Simulation summary

crystal & symmetry & case & functional & remark & surface energy per unit area [J/m²] \\
\hline
Zr5Ru4Ni & P4/mmm & (110) surface, 6.8 Å film & HSE06 & doubtful: it includes the strain energy of another functional's geometry & 2.2 \\
AlZn₅Cu₆ & Cmmm, no. 65 & (010) facet, d_slab = 18.9 Å & HSE12s & doubtful: it includes the strain energy of another functional's geometry & 1.2 \\